Calculated properties

MoO₂(HCl)N adsorbate on the mixed molybdenum/nitrogen termination of beta-Mo₂N(001) by rev-vdW-DF2 (remark: this method missed its lab check; some starts fell apart, so it may be short-lived) → E_form (ref. Mo(s), HCl(g), NH₃(g), H₂O(g), H₂(g)) -2.30 eV
Al on the Zr sublattice paired with a missing O atom at the 180° ferroelectric domain wall on (010) in polar orthorhombic (Pca2₁) ZrO₂, tetragonal mode flipped at the wall with zero polar-layer shift (local Pbca stacking), total defect charge +1, sites (0, 0, 0) and (0.25, -0.25, -0.25) of the nonpolar prototype cell, 3-fold O site, areal pair density 1/(54 Å²) by r²SCAN+rVV10 → shortest bond length of Al at its most favorable position at the domain wall 1.90 Å, Bader atomic charge of Al in the minimum-energy configuration at the domain wall 2.59 e, distance from Al to its nearest bonded neighbour in the preferred domain 1.90 Å, Bader atomic charge of Al in the domain where it is most stable 2.59 e
an extra H atom in amorphous TiSi, in one cell, at the highest saddle of the easiest endless path, with nearby atoms Si 1.71, Ti 1.73, Ti 1.74 Å away, without zero-point energy by r2SCAN (remark: not checked against measurements; for H in metallic glasses such barriers are mostly above the measured ones; a learned potential made the glass) → Ea for permeation from H₂(g) per atom 0.63 eV, activation energy for diffusion 1.14 eV
ZrGeSb (P4/nmm), after r2SCAN structural relaxation by PBEsol + Boltzmann transport with a constant mean free path (remark: the same calculation in r2SCAN missed its lab check; a component's sign depends on the scattering that is assumed; so anisotropic that a polycrystal's value can lie far from the mean) → weak-field ordinary Hall coefficient at 295 K with the magnetic field along the a axis 3.63 ×10⁻¹⁰ m³/C, initial slope dρ_H/dB of the ordinary Hall resistivity at 295 K for B ∥ c (negative if electron-like) 3.91 ×10⁻¹⁰ m³/C, direction-averaged ordinary low-field Hall coefficient RH at 295 K (negative for electrons) 3.73 ×10⁻¹⁰ m³/C
MgNi6Ge6 (P6/mmm), r2SCAN structure by PBEsol + Boltzmann transport with a constant mean free path (remark: the same calculation in r2SCAN missed its lab check; so anisotropic that a polycrystal's value can lie far from the mean) → effective carrier density derived from the magnitude of the averaged Hall coefficient at 295 K 2.18 ×10²² cm⁻³, Hall mobility at 295 K divided by the mean free path in nm 2.26 cm² V⁻¹ s⁻¹
the gas-phase dissociative electron attachment e⁻ + SnMe2Br → SnMe2⁻ + Br by ωB97M-V//ωB97X-D3(BJ) (remark: not checked against measurements) → thermochemical threshold at 0 K 1.68 eV
clean Rh(111), surface Rh atom (bonded to 9 Rh, and to Cl and Al of the adsorbate; 0.1 Å above the adsorbate-free surface's top heavy atom) beside reacted AlMe2Cl (split into CH3AlCl (on Rh) and CH3 (on Rh)), areal coverage of 1.01 per square nanometer by RPBE ΔSCF on r²SCAN+rVV10 geometries (remark: its lab check passed, but had no case like this; other products may be lower) → EB(Rh 3d5/2) (EF = 0, calibrated to one experimental line) 306.99 eV, ΔBE(Rh 3d5/2) vs. the substrate peak -0.23 eV
pair of neutral Sn and La atoms in vacuum, lowest electronic state found, classical scattering, repulsive part of the potential, La projectile on a stationary Sn target, lab-frame energy by scalar-relativistic r²SCAN (remark: not checked against measurements) → Sn(E = 217 eV) 653 eV Å², Sn(E = 651 eV) 1220 eV Å², Sn(E = 2170 eV) 2270 eV Å², Sn(E = 6510 eV) 3650 eV Å²
symmetric [010] tilt grain boundary on the (301) plane in rutile SnO₂ by r2SCAN (remark: not checked against measurements) → W_sep 3.07 J/m²
substrate-free ZrO₂ film with a thickness of 4 cation layers, cut parallel to the (010) plane of the polar Pca21 crystal, bulk P along [001], H₂O surface density of 2 per 27 Å² on each of the two faces by one-shot HSE06 on r²SCAN+rVV10 orbitals and geometries (remark: this method missed its lab check; it may have no barrier to the lower form; sensitive to the arrangement of H; only metastable; the k-mesh can miss a band edge) → ionization energy from the bulk VBM averaged over both surfaces 7.95 eV
gaseous MoO2(acac)⁺, singlet, cation of: (acetylacetonato)dioxomolybdenum by ωB97X-D3(BJ) → Hirshfeld charge q(Mo) 1.13 e, Hirshfeld partial charge of each terminal O ligand at the Mo center -0.25 e, net Hirshfeld charge on the acetylacetonato ligand 0.38 e
the gas-phase ion-pair formation e⁻ + Si(GeH3)Cl3 → Si(GeH3)Cl2⁺ + Cl⁻ + e⁻ by B2GP-PLYP-D3(BJ)//ωB97X-D3(BJ) (remark: not checked against measurements) → thermochemical threshold at 0 K 8.22 eV
Ga vacancy near the interface of amorphous SiO2 on amorphous InGaZnO4 (model 2), a-InGaZnO₄ side of interface 1, d = 2.4 Å by HSE06 (remark: one site in one model; shallow levels aren't counted; the defect moves or rebonds away from this site; includes a wider rearrangement of the stack) → most stable defect charge state with the Fermi energy at the amorphous InGaZnO₄ valence-band edge 1 e, stable charge state with the Fermi level at the conduction band minimum of a-InGaZnO₄ -3 e
SiO2 on Si(110), Si dangling bond (backed by three Si, a centre of the Pb family) near the interface, 0.8 Å into the Si from interface 2, Fermi level at the VBM of Si, against H2 molecules by HSE06 (remark: one site in one model; not checked against measurements) → formation energy starting from the H-saturated site, charge state q = +1 0.93 eV, formation energy starting from the H-saturated site, charge state q = 0 1.09 eV, formation energy starting from the H-saturated site, charge state q = -1 2.23 eV
MoO₂I⁺ formation from gas-phase MoO₂I₂ (e⁻ + MoO₂I₂ → MoO₂I⁺ + I + 2e⁻) by PBE0-D3(BJ)//ωB97X-D3(BJ) (remark: not checked against measurements) → thermochemical threshold at 0 K 11.90 eV
low-density non-crystalline InGaZnO₄ (mass density 4.75 g/cm³), In atom (bonded to 6 O; 3.77 Å from the defect) at interstitial H (charge -1; as a hydroxyl; nearest metals In at 2.5 Å, Zn at 2.5 Å, In at 2.8 Å, Ga at 2.9 Å and In at 3.0 Å) by r2SCAN (remark: not checked against measurements; a learned potential made the glass; metals trap two of the electrons, and in HSE06 such forms are almost never as stable as charge +1; without the cell's charged background, about 0.2 eV higher per unit of positive charge; with the core hole its sign may differ) → ΔEB(In 1s, initial state) with respect to the pristine-film In average -0.37 eV, In 1s binding energy shift without final-state effects, relative to the same atom in the absence of the defect -0.09 eV
Sn-substituted anatase TiO₂ (1 Sn on Ti sites per 8 formula units), (001) film at +2% biaxial strain, space group P2, the ideal anatase cell's axes a ≤ b by PBEsol on r²SCAN+rVV10 geometries (remark: not checked against measurements) → ⟨Z*aa⟩ of Ti 6.26 e, site-averaged b-axis Born effective charge of titanium 6.26 e, ⟨Z*cc⟩ of Ti 5.68 e, ⟨Z*aa⟩ of Sn 4.80 e, site-averaged b-axis Born effective charge of tin 4.80 e, ⟨Z*cc⟩ of Sn 4.74 e
gas-phase reaction SeF2 + H2O → SeF(OH) + HF by ωB97M-V//PBE0-D3(BJ) (remark: not checked against measurements) → ΔH(298 K) of reaction -14.7 kJ/mol, ΔG (298 K, 1 bar) -15 kJ/mol, ΔG (500 K, 1 bar) -15 kJ/mol, ΔG (700 K, 1 bar) -15 kJ/mol
Cl dopant at the O site of amorphous In-Zn-O with cation ratio In:Zn = 5:1, mean over sites, EF = E_CBM, vs. ½Cl₂ and ½O₂ by HSE06 (relaxed in HSE06) (remark: a learned potential made the glass; not checked against measurements; the sites that gave a value needn't be typical; some sites trap no further electrons; some of its traps are shallow in r2SCAN, and may ionise in a larger cell) → formation energy in charge state -1 3.78 eV
gas-phase reaction AsH(OH)⁻ → AsH⁻ + OH by ωB97M-V//ωB97X-D3(BJ) (remark: not checked against measurements) → ΔE_diss(0 K) 3.15 eV
dissociative attachment process e + ScCl₂I → I⁻ + ScCl₂ in the gas phase by r²SCAN-D4//ωB97X-D3(BJ) (remark: not checked against measurements) → thermochemical threshold at 0 K 0.80 eV
interstitial H near the interfaces of SiO₂ on 4H-SiC(0001) and (000-1), 2.4 Å into the 4H-SiC from interface 2, the C face, (000-1), of 4H-SiC against SiO2, bonded to 1 C + 1 Si at charge +1, bonded to 1 C at charge -1 by HSE06 (remark: one site in one model; shallow levels aren't counted) → stable charge state q at EF = EV (4H-SiC) 1 e, thermodynamically stable charge state with the Fermi level at the 4H-SiC CBM -1 e
the gas-phase dissociation BiCl2 → BiCl + Cl by CCSD(T)//ωB97X-D3(BJ) (remark: not checked against measurements) → bond dissociation energy (BDE) at 0 K 2.65 eV
bixbyite indium sesquioxide, Rh substitutional on In, 1 × 10²⁰ cm⁻³ neutral defects on S₆ indium sites by PBEsol (partly with r²SCAN force constants) + T-matrix and Boltzmann transport (remark: the same calculation in r2SCAN missed its lab check) → κ_lat at 300 K with boundary scattering (L = 20 nm) 3.48 W/(m K), κ_lat at 300 K with boundary scattering (L = 100 nm) 5.84 W/(m K), κ_lat at 300 K with boundary scattering (L = 1000 nm) 9.83 W/(m K)
gaseous Ti(iPr)(OMe)2, name: isopropyldimethoxotitanium by ωB97M-V//ωB97X-D3(BJ) (remark: not checked against measurements) → IP_ad (cation rearranges during geometry optimization) 6.11 eV
N_O defect in a-In-Ga-Zn-O with a cation ratio of In:Ga:Zn = 3:2:1, 3-fold O site, pre-defect bonds to In of 2.08/2.13/2.27 Å by DD-PBE0 (remark: a learned potential made the glass; not checked against measurements, and a related check on crystals missed; one site in one model) → transition level (+1/−1) below Ec 1.10 eV, transition level (+1/−1) above Ev 2.14 eV
filled Re3B-type V₃PN, r2SCAN cell and atomic positions, with b > c > a by PBEsol + Boltzmann transport with a constant mean free path (remark: the same calculation in r2SCAN missed its lab check) → effective carrier density derived from the magnitude of the averaged Hall coefficient at 295 K 4.64 ×10²² cm⁻³, Hall mobility at 295 K divided by the mean free path in nm 1.28 cm² V⁻¹ s⁻¹
interstitial H near the interface of Si4O5N2 on Si(001), 1.9 Å into the amorphous Si4O5N2 from interface 2, bonded to 1 N at charge +1, bonded to 1 Si at charge -1 by HSE06 (remark: one site in one model; shallow levels aren't counted; its depth differs with its charge) → thermodynamically stable charge state with the Fermi level at the Si valence band maximum 1 e, q at EF = E_CBM of Si -1 e
anatase-phase TiO₂ in which 2 In and 2 Ta replace Ti atoms in a cell of 8 formula units, space group P1̄, lowest-energy configuration sampled, fully relaxed at zero pressure, a ≤ b in the parent anatase frame, single domain, strain held fixed, 0 K by PBEsol (remark: the same calculation in r2SCAN+rVV10 missed its lab check) → smallest eigenvalue of the static dielectric tensor 15.0, intermediate principal static dielectric constant 40.6, max. principal static k-value 51.8
CsCl-type RuAl(110) under a thin melt-quenched SiC layer, layer of 44 atoms per nm², mean of 2 samples, 101 Å² surface cell by r2SCAN (remark: a learned potential made the layer) → d_Al-C (mean, added atom–substrate bonds) 2.10 Å, d_Al-Si (mean, added atom–substrate bonds) 2.63 Å, d_Ru-C (mean, added atom–substrate bonds) 2.24 Å, d_Ru-Si (mean, added atom–substrate bonds) 2.44 Å
BaOs₄Sb₁₂ (Im3̄), after r2SCAN structural relaxation by PBEsol + Boltzmann transport with a constant mean free path (remark: the same calculation in r2SCAN missed its lab check) → effective carrier density derived from the magnitude of the averaged Hall coefficient at 295 K 1.27 ×10²² cm⁻³, Hall mobility at 295 K divided by the mean free path in nm 1.49 cm² V⁻¹ s⁻¹
the Σ9 (114)[1-10] symmetric tilt grain boundary in fluorite CoSi2 by r2SCAN (remark: may include another fault beside the boundary; a lower structure may exist) → site-to-nucleus distance of the largest interstitial site 2.30 Å